Simulation summary

At the transition-state theory on RPBE//r2SCAN+rVV10 level, the reaction O-AlMe2* + H2O → O-AlMe(OH)* + CH4 (co-reactant's ligand exchange; following O-H* + AlMe3 → O-AlMe2* + CH4; the grafted Al is bonded to one O and one OH of the surface) on amorphous InGaZnO₄ surface with an OH density of 6.9 nm⁻² (surface supercell of 1.16 nm²) (remark: r2SCAN+rVV10 missed its lab check on barriers; one patch of a glass that a learned potential made; other bonds change too; the barrier may be largely the molecule's release from another site) shows a decadic logarithm of the rate per available site in 1/s, from the gas phase over the barrier, at 1 Torr and 100 °C of -10.2, a decadic logarithm of the rate per available site in 1/s, from the gas phase over the barrier, at 1 Torr and 200 °C of -7.8, a decadic logarithm of the rate per available site in 1/s, from the gas phase over the barrier, at 1 Torr and 300 °C of -6.3, a decadic logarithm of the rate per available site in 1/s, from the gas phase over the barrier, at 1 Torr and 400 °C of -5.1, a log10 of the surface reaction rate constant in s⁻¹, starting from the adsorbed state, at 100 °C of -1.5 and a log10 of the surface reaction rate constant in s⁻¹, starting from the adsorbed state, at 200 °C of 1.4.

At the a mean-field microkinetic model on r2SCAN+rVV10//rev-vdW-DF2 (worse than guessing on published processes) level, the Ru(C₆H₆)(chd)/purge/O₃/purge cycle for thermal Ru ALD on Ru(0001) (doses: 10 Pa for 2 s then 100 Pa for 10 s, with 5 s purges, chd: 1,3-cyclohexadiene) (remark: this model missed its lab check; depends on steps whose barriers are unknown; the model has no sink for the precursor's carbon, so any that stays limits growth; self-limited growth, with solid RuO2 favoured) shows a net Ru GPC at 300 °C of 15 atoms/nm².

At the DFT-PBEsol level, ML CuInP₂S₆ (CuInP₂S₆ prototype) (relaxed from a polar start, dipole pointing up) (remark: not checked against measurements; another form is lower than the polar one) shows a unit-cell parameter of 6.048 Å, a thickness measured from the bottom atomic plane to the top atomic plane of 3.36 Å, a 2D electric polarization along the upward surface normal of 3.680 pC/m and an electrostatic potential jump across the slab, top minus bottom vacuum of 0.416 V.

At the PBEsol + dilute-defect thermodynamics with r2SCAN vibrations level, interstitial Rh in RhAl [Pm-3m] (Rh-Rh dumbbell on Rh's site, oriented about ⟨101⟩) (remark: not checked against measurements) shows a log10 of the equilibrium defect site fraction (per lattice site) at 400 °C, on-stoichiometry of -48.0, a log10 of the equilibrium defect concentration per lattice site at 400 °C with 0.2 at.% excess Al of -54.0 and a log10 of the equilibrium defect concentration per lattice site at 400 °C with 0.2 at.% excess Rh of -42.1.

According to PBE0-D3(BJ)//ωB97X-D3(BJ), the gas-phase dissociative ionization e⁻ + HNiPr2 → NHiPr + iPr⁺ + 2 e⁻ (parent molecule: diisopropylamine) has an E_th (thermochemical, 0 K) of 10.61 eV.

At the DFT (LDA) level, polar orthorhombic (Pca21) HfO₂ (film orientation (011), biaxial strain +1%, switching mode uniform, path with polar and spacer layers exchanged) (remark: not checked against measurements) shows a polarisation switching barrier of 85.9 meV per formula unit and a spontaneous polarization P_s (half the switched charge along c) of 54.7 μC/cm².

At the DFT-r2SCAN level, Ag at the fcc Rh Σ5 (310)[001] symmetric tilt GB (substitutional at the most compressed Rh site, one solute per 0.91 nm²) (remark: this method missed its lab check) shows a ΔE_seg (bulk Rh substitutional reference, negative = exothermic segregation) of 0.03 eV.

At the optB86b-vdW level, an antiparallel PtS₂/HfS₂ heterobilayer with AbC BaC stacking (PtS₂ on top) (sites labeled bottom to top, uppercase for anions and lowercase for cations, strained to the same lattice parameter) (remark: not checked against measurements; sensitive to the choice of valence shells) shows an energy measured from that of the AbC AcB stacking sequence of 9.69 meV per unit cell and a vertical distance between the nearest atomic planes of adjacent layers of 2.976 Å.

According to r2SCAN+rVV10, atomic F adsorbed on α-quartz SiO2(10-10) with 7.6 vicinal silanols per nm² (coverage of 0.76 nm⁻²) (remark: this method missed its lab check) has an E_slab+ads − E_slab − E_ads,free of -1.04 eV and an adsorption energy per half F₂ molecule consumed, free F₂ as reference of -0.17 eV.

According to r2SCAN ΔSCF on r2SCAN+rVV10 geometries, a surface Mg atom (bonded to 5 O, and to O of the adsorbate; 0.1 Å above the adsorbate-free surface's top heavy atom; one of 2 alike) beside intact adsorbed CO2 on bare MgO(100) (coverage 0.71 per nm²) has a magnesium 2p3/2 core-electron binding energy shift (ΔCEBE) from the same level in the substrate of 0.80 eV, an initial-state contribution to the Mg 2p3/2 core-level shift relative to the substrate peak of 0.50 eV and a Mg 2p3/2 core-level shift from the substrate line (final-state part only) of 0.30 eV.

At the scalar-relativistic CCSD(T) level, an isolated pair of neutral Li and Sb atoms (lowest electronic state found, classical scattering by the repulsive part of the potential, by centre-of-mass energy) (remark: not checked against measurements) shows a MTCS at 100 eV of 2.23 Å², a MTCS at 300 eV of 1.18 Å², a MTCS at 1000 eV of 0.490 Å² and a MTCS at 3000 eV of 0.196 Å².

At the LDA on r2SCAN+rVV10 geometries level, the (112̄0) 180° domain boundary of R3c LiNb₀.₁₃₆Ta₀.₈₆₄O₃ (the Y wall, one random arrangement of 220 sites) (remark: not checked against measurements) shows a domain wall energy of 70 mJ/m² and an average domain wall migration barrier per unit area for a one-step advance of a flat wall of 27 mJ/m².

According to rev-vdW-DF2, Cu(acac)2 adsorbed on Al-terminated θ-CuAl2(001) precovered with 1.6 acac per nm² (1.83 nm² cell, acac: acetylacetonate) (remark: the surface itself rearranges; the layer rearranges into a higher form than its reference, and a lower one may exist; it may split as it lands) has a longest Cu-O bond length in the adsorbate of 2.19 Å.

According to scalar-relativistic Hartree-Fock, the scandium–zirconium neutral-atom pair in isolation (lowest electronic state found, unrestricted calculation) (remark: unlike r2SCAN's) has a net unpaired electron count at an internuclear distance of 0.25 Å of 3, a net unpaired electron count at an internuclear distance of 0.5 Å of 3, a net unpaired electron count at an internuclear distance of 1.2 Å of 5, a net unpaired electron count at an internuclear distance of 1.3 Å of 5, a net unpaired electron count at an internuclear distance of 1.4 Å of 5 and a net unpaired electron count at an internuclear distance of 1.5 Å of 5.

According to B3LYP-D4/C-PCM with 12 explicit outer waters, [MnF(OH)(H₂O)₄](aq) (octahedral, S = 5/2) has a mean Mn–F bond distance of 2.136 Å, a mean Mn–OH bond distance of 2.091 Å, an average Mn–O distance to the coordinated water molecules of 2.274 Å, a number of H-bonds donated to outer-shell waters of 8 and a number of solute–outer water hydrogen bonds with the solute as acceptor of 5.

According to TASK, interstitial C near the interface of SiO2 on 4H-SiC(11-20) (0.9 Å into the amorphous SiO2 from interface 1, bonded to 1 C + 1 O at charge +2, bonded to 1 O at charge -2) (remark: one site in one model; includes a wider rearrangement of the stack; the defect moves or rebonds away from this site; the same calculation in HSE06 missed its lab check) has a spacing of the (q/q−1) and (q+1/q) charge transition levels, U_eff = ε(q/q−1) − ε(q+1/q), at q = +1 of -0.88 eV.

At the LAK ΔSCF on r2SCAN geometries level, a Zn atom (with a share of the trapped electrons; neighbours O at 1.97, 1.98 and 2.12 Å; nearest metal Ga at 2.33 Å; 3.91 Å from the defect) at interstitial H (charge -1; as a hydroxyl; nearest metals In at 2.6 Å, In at 2.6 Å, In at 3.2 Å, Ga at 3.3 Å and Zn at 3.7 Å) in amorphous In-Ga-Zn oxide (In:Ga:Zn = 3:1:1) (remark: not checked against measurements; a learned potential made the glass; metals trap two of the electrons, and in HSE06 such forms are almost never as stable as charge +1; without the cell's charged background, about 0.2 eV higher per unit of positive charge) shows a Zn 2p core-level binding energy shift relative to the Zn average in the defect-free film of -0.15 eV.

At the DFT-HSE06 level, SH on Se's site in free-standing monolayer 1T-PtSe2 (remark: such sites, shapes and spins missed their lab check) shows a total spin magnetization for charge state +1 of 0.0 Bohr magnetons, a total spin magnetization for charge state 0 of 1 Bohr magnetons and a total spin magnetization for charge state -1 of 0.0 Bohr magnetons.

At the ωB97X-D3(BJ) level, gaseous RuF (name: ruthenium monofluoride) shows a zero-point energy of 0.034 eV and a vibrational wavenumber in the harmonic approximation of 542 1/cm.

At the DFT-r2SCAN level, an ordered substitutional alloy with B occupying 1/6 of the Al sites in aluminum nitride (AlN) [P6₃mc, no. 186] (wurtzite, charge-neutral Al₅BN₆ supercell, space group P31m, uniaxial tension along [0001], other stress components relaxed) (remark: past the peak, where the crystal may have given way) shows an energy relative to the unstrained structure at 9.1% tensile strain of 86.9 meV/atom.

According to scalar-relativistic MP2, the chromium–nickel neutral-atom pair in isolation (lowest state found, head-on (180° c.m. scattering), c.m. energies) (remark: not checked against measurements) has a classical turning point at 100 eV of 0.912 Å, a classical turning point at 300 eV of 0.707 Å, a classical turning point at 1000 eV of 0.516 Å and a classical turning point at 3000 eV of 0.3597 Å.

According to RPBE//rev-vdW-DF2, CH₃CH₂CH₃ on the Si/Ti-terminated C54 TiSi₂(131) surface (a < b < c setting) (remark: the same calculation in rev-vdW-DF2 missed its lab check) has a chemisorption or physisorption energy (negative if bound) of -0.03 eV and a reaction energy of formation from gaseous CH₄ and gaseous H₂ of 1.57 eV.

At the DFT-HSE06 level, a calcium-on-indium substitution in cubic indium oxide (charge +1, spin 1, on the In site with 6 O at a mean 2.18 Å, about Ci symmetry, nucleus: In with 6 O at 2.14 to 2.20 Å, 2.15 Å from the atom with the most spin, mean of 2 alike) (remark: a lower, rearranged state exists; the isotropic part lacks core polarization) shows a smallest-magnitude principal value of the ¹¹⁵In hyperfine tensor of -75.4 MHz, an intermediate-magnitude principal value of the ¹¹⁵In hyperfine tensor of -76.3 MHz and a principal ¹¹⁵In hyperfine coupling constant of largest magnitude of -81.8 MHz.

According to DFT-HSE06, a Ge DB (Si3≡Ge•) near the relaxed-Si₀.₇₅Ge₀.₂₅(001)/SiO₂ interface (d_int = 0.6 Å (in Si₀.₇₅Ge₀.₂₅, from interface #2)) (remark: one site in one model; this method failed its lab check on Si and SiC) has a spacing of the (q/q−1) and (q+1/q) charge transition levels, U_eff = ε(q/q−1) − ε(q+1/q), at q = 0 of 0.65 eV.

According to scalar-relativistic LDA, the nitrogen–cesium neutral-atom pair in isolation (lowest state found, head-on (180° c.m. scattering), c.m. energies) (remark: not checked against measurements) has a classical turning point at 1000 eV of 0.4588 Å and a classical turning point at 3000 eV of 0.2948 Å.

At the r2SCAN+rVV10 level, a Cl atom (in Cl3OW; bonded to W, and to Ir of the surface; Cl-W 2.37 Å, Cl-surface Ir 2.45 Å) of reacted WOCl4 (split into Cl3OW (on Ir) and Cl (on Ir)) on Ir(111) (clean surface) (surface coverage 0.98 nm⁻²) (remark: other products may be lower) shows a vertical position with respect to the top non-H surface atom prior to adsorption of 2.5 Å.

At the r2SCAN+rVV10 with HSE06 band edges level, Cu on Sb's site in rhombohedral Sb2Te3 [R-3m] (in the growth that favours it most, with chemical potentials relative to the elements of -0.14 eV for Cu and -0.33 eV for Sb) (remark: an unsure finite-size correction; not checked against measurements) shows a formation energy in the -2 charge state with the Fermi level at the valence band maximum of 0.32 eV and a defect formation energy at mid-gap of -0.11 eV.

At the harmonic transition-state theory on rev-vdW-DF2 level, Mo(NH₃)F* dissociation to Mo(NH₃)* and F* on the Mo/N termination of β-Mo₂N(001) (remark: this method missed its lab check on barriers) shows a log10 k_f(200 °C) in s⁻¹ of 6.9, a log10 k_f(300 °C) in s⁻¹ of 7.8 and a log10 k_f(400 °C) in s⁻¹ of 8.5.

At the LDA on r2SCAN+rVV10 geometries level, Y impurity replacing Hf at the 180° DW on (010) in the polar o-phase (Pca2_1) of HfO₂ (with the tetragonal pattern reversed and the polar layers in register, which is locally Pbca, at +1% biaxial strain across the polar axis, charge -1, defect at (0, 0, 0) of the non-polar parent's cell, one defect per 53 Å² of wall) (remark: not checked against measurements; uncorrected for its images' field, which can attract the wall) shows a defect–wall interaction energy, with attraction counted as positive of 0.041 eV and an absolute energy difference between the two domains of 0.000 eV.

At the LAK on r2SCAN geometries level, an O atom (neighbours Zn at 1.89 Å (which has 3 O), Zn at 1.99 Å (3 O), Zn at 1.99 Å (4 O), Zn at 2.05 Å (4 O); 2.97 Å from the defect) at an O vacancy (charge +1; the missing O was bonded to 5 Zn; nearest metals Zn at 2.2 Å, Zn at 2.2 Å, Zn at 2.3 Å, Zn at 2.4 Å and Zn at 2.7 Å) in amorphous Ga-Zn oxide (Ga:Zn = 1:5) (remark: a learned potential made the glass; it may ionize in a larger cell; this form is never the stable one in HSE06) shows a s-projected atomic spin population (PAW sphere) of 0.008 electrons and a p-orbital spin population in the atom's PAW sphere of 0.048 electrons.

At the ωB97X-D3(BJ) level, gaseous Cu(OH)(dmap)⁻ (singlet, rearranged, anion of: (1-dimethylamino-2-propoxo)(hydroxo)copper) shows a smallest Cu–O separation of 1.836 Å and a r(Cu-N) of 4.854 Å.

At the B2GP-PLYP-D3(BJ)//ωB97X-D3(BJ) level, the gas-phase dissociative ionization e⁻ + SnMe → Sn⁺ + CH3 + 2 e⁻ (remark: not checked against measurements) shows an E_th (thermochemical, 0 K) of 9.27 eV.